Compound; Symmetry; Case; Method; Remark; Result
amorphous SiO2 surface with 4.1 OH groups per nm²; -; "band of the symmetric Si-O stretch of OH bonded to Si (mixed with the motion of the slab's own bonds; one mode per cell) at the reacting site after the step O-H* + SiMe3Cl → O-SiMe3* + HCl, simulation cell of 1.5 nm²"; rev-vdW-DF2; "such values missed their lab check in r2SCAN+rVV10; one small patch, and a learned potential made the glass; the product may have lower forms"; harmonic frequency 880 cm^-1
Si(100)-(2×1):H with one H bonded to each Si of every dimer; -; "band of the wag of CH2 bonded to C and Si (mixed with the rock of CH3 bonded to C; one mode per cell) at the reacting site after the step Si-H* + Si(nPr)Cl3 → Si-Si(nPr)Cl2* + HCl, simulation cell of 1.2 nm²"; rev-vdW-DF2; the product may have lower forms; harmonic frequency 1174 cm^-1
baddeleyite-type HfO2; -; C-on-O substitution neighboring a Ti-on-Hf substitution, charge +4, at a 3-fold site of O, C1 symmetry, local vibrational mode: the 3rd highest of 3; PBEsol at r2SCAN's lattice; "its lab check passed, but had no case like this; may lie within the host's longitudinal optical band"; harmonic vibrational frequency 811 cm^-1
beta-Si3N4; P63/m, #176; C-on-N substitution neighboring an interstitial O atom, charge +1, Cs symmetry, local vibrational mode: the highest of 2, mainly a stretch of O-C; RPBE at r2SCAN's lattice; -; harmonic vibrational frequency 1639 cm^-1
amorphous Al2O3 surface with 7.2 OH groups per nm²; -; "band of the O-H stretch of OH bonded to two Al (the 3rd highest in wavenumber of 3 such; one mode per cell), simulation cell of 1.1 nm²"; rev-vdW-DF2; "such values missed their lab check in r2SCAN+rVV10; one small patch, and a learned potential made the glass"; harmonic frequency 3396 cm^-1
dimerized Ge(100)-(2×1) slab with one Ge–OH and one Ge–H bond per dimer (all Ge–OH on the same side of the row); -; band of the Ge-O stretch of OH bonded to Ge (2 modes per cell) at the reacting site before the step O-H* + HfCl4 → O-HfCl3* + HCl, simulation cell of 1.3 nm²; DFT (PBEsol); -; harmonic freq. (intensity-weighted avg.) 632 cm^-1
zinc blende GaAs; -; interstitial H atom neighboring an interstitial H atom, charge 0, Cs but nearly D2d symmetry, local vibrational mode: the highest of 4, mainly a stretch of H-H; RPBE at r2SCAN's lattice; -; harmonic vibrational frequency (64-site supercell, single k-point) 4041 cm^-1
gaseous IrHCl; -; name: chlorohydridoiridium; ωB97X-D3(BJ); -; "harmonic vibrational frequency of mode 1 of 3 (ascending order) 410 cm^-1; harmonic vibrational frequency of mode 2 of 3 (ascending order) 511 cm^-1; harmonic vibrational frequency of mode 3 of 3 (ascending order) 2418 cm^-1"
ZrHfO4; Pc, #7; interstitial H atom, polar orthorhombic phase, Hf and Zr in alternate (001) planes, charge +1, C1 symmetry, local vibrational mode: the 3rd highest of 3, a bend or wag of H across its bond to O; HSE06 at r2SCAN's lattice; may lie within the host's longitudinal optical band; harmonic vibrational frequency 848 cm^-1
bixbyite In2O3; Ia-3, #206; C-on-O substitution neighboring a N-on-O substitution, charge +3, C1 symmetry, local vibrational mode: the highest of 7, shared by the defect's C and N; PBEsol at r2SCAN's lattice; its lab check passed, but had no case like this; harmonic vibrational frequency 1494 cm^-1